r2SCAN shifted to the HSE06 gap predicts that NaAl5Ti2O12 (Pbam) has a refractive index at long wavelengths of 1.86, an electronic permittivity of 3.47, a refractive index at 589 nm of 1.90, a birefringence at long wavelengths of 0.074, a birefringence at 589 nm of 0.084 and a Abbe number of 34.

r2SCAN with spin–orbit coupling gives Fe15Ir (Pm-3m) an orbital moments (spins along a, Ir) of 0.022 μB.

r2SCAN predicts that Au<sub>3</sub>Pd<sub>3</sub>Zn<sub>2</sub> (P-62m) has a bulk modulus of 154 GPa.

r2SCAN gives Cs<sub>2</sub>KNp<sub>3</sub>O<sub>12</sub> (R-3m) an electrons per atom (filled shells, Cs 5p) of 5.9, a band centre from the valence band top (filled shells, Cs 5p) of -6.52 eV, an electrons per atom (filled shells, K 3p) of 6.0, a band centre from the valence band top (filled shells, K 3p) of -11.81 eV, an electrons per atom (filled shells, Np 6d) of 1.7 and a band centre from the valence band top (filled shells, Np 6d) of -3.48 eV.